Calculated properties

With binary-encounter-Bethe (BEB) theory on G0W0 levels//ωB97X-D3(BJ), we obtain for gaseous HfOI2 (name: diiodooxohafnium) (remark: not checked against measurements) a total ionization cross section at an incident electron energy of 12 eV of 1.27 Å², a total ionization cross section at an incident electron energy of 15 eV of 4.47 Å², a total ionization cross section at an incident electron energy of 20 eV of 8.56 Å², a total ionization cross section at an incident electron energy of 30 eV of 13.3 Å², a total ionization cross section at an incident electron energy of 50 eV of 16.2 Å² and a total ionization cross section at an incident electron energy of 70 eV of 16.3 Å².
Calculations on gaseous BOI (name: iodooxoboron) with binary-encounter-Bethe (BEB) theory on G0W0 levels//ωB97X-D3(BJ) (remark: not checked against measurements) yield a total ionization cross section at an incident electron energy of 12 eV of 0.173 Å², a total ionization cross section at an incident electron energy of 15 eV of 1.09 Å², a total ionization cross section at an incident electron energy of 20 eV of 2.95 Å², a total ionization cross section at an incident electron energy of 30 eV of 5.39 Å², a total ionization cross section at an incident electron energy of 50 eV of 7.29 Å² and a total ionization cross section at an incident electron energy of 70 eV of 7.63 Å².
With binary-encounter-Bethe (BEB) theory on G0W0 levels//ωB97X-D3(BJ), we obtain for gaseous SiH2Et2 (name: diethylsilane) (remark: not checked against measurements) a total ionization cross section at an incident electron energy of 12 eV of 0.313 Å², a total ionization cross section at an incident electron energy of 15 eV of 2.04 Å², a total ionization cross section at an incident electron energy of 20 eV of 5.99 Å², a total ionization cross section at an incident electron energy of 30 eV of 11.6 Å², a total ionization cross section at an incident electron energy of 50 eV of 15.7 Å² and a total ionization cross section at an incident electron energy of 70 eV of 16.4 Å².